tetragonal Ru$_{4}$RhAl$_{5}$ (P4/mmm) | r²SCAN | density of states within about 0.4 eV of the Fermi level: 0.615 states/eV per atom
tetragonal Ra$_{2}$ScCuO$_{4}$ (P4/mmm), substitutional tin impurity at the scandium site (Sn$_{Sc}$), sublattice concentration 1/4 | r²SCAN | largest spin moment on one atom: 0.022 μB
trigonal CoSb$_{2}$O$_{6}$ (cobalt antimonate) (P$\bar{3}$1m), (10$\bar{1}$0) face, 9.0-Å-thick slab | r²SCAN (remark: not the ground state) | surface energy: 2.27 J/m²
Co3Cu4 (R3m), (11-20) surface, 3.7 Å film | r²SCAN | magnetic moment: 0.82 μB per atom
triclinic Mg$_{4}$SnGe$_{3}$N$_{8}$ (P1) | PET-OMAD-S (machine-learned potential) | formation energy: -0.64 eV per atom
orthorhombic CeCoSi$_{2}$ (Cmcm), substitutional aluminum impurity at the silicon site (Al$_{Si}$) (3-fold site), sublattice concentration 1/16 | HSE06 (remark: doubtful: it includes the strain energy of another functional's geometry) | substitution energy: 0.88 eV
NaLiZnO2 (C2/m), Co substituting for Li, 1 in 6 | PBEsol+SOC | net spin moment of the cell: 2.07 μB | largest spin moment on one atom: 1.968 μB | largest orbital moment on one atom, in size: 0.147 μB
ScAl2Si2 (P-3m1), Mn substituting for Sc, 16.7% Mn | PBEsol | spin polarisation near the Fermi level: -5.43 % | net spin moment of the cell: 4.075 μB | largest spin moment on one atom: 3.777 μB
tetragonal Mo$_{3}$B$_{2}$ (P4/mbm), substitutional germanium impurity at the molybdenum site (Ge$_{Mo}$) (6-fold site), x_Ge = 4.17% | r²SCAN+SOC | density of states within about 0.4 eV of the Fermi level: 0.485 states/eV per atom
La5Ru2Au (Fmmm), Co substituting for Ru, 1 in 8 | PBEsol | density of states within about 0.4 eV of the Fermi level: 0.944 states/eV per atom
(001)-oriented tetragonal ZrNiSi surface (P4/nmm), 19.0-Å-thick slab | PBEsol | density of states within about 0.2 eV of the Fermi level: 0.568 states/eV per atom
Ga5P3As2 (Imm2) | TASK | hole mass (harmonic mean over directions): 0.231 m_e